Computed values

isolated slab of 4 cation layers cleaved from bulk brookite TiO2 parallel to (210), indices based on a 9.2 × 5.4 × 5.1 Å unit cell, bare surfaces by PBEsol on r²SCAN+rVV10 geometries (remark: not checked against measurements; these methods wrongly put other TiO2 phases below rutile) => total energy minus that of the bulk rutile (P42/mnm) phase 182.4 meV per cation, ΔE_bulk of the parent crystal vs. rutile (P42/mnm) -41.9 meV per cation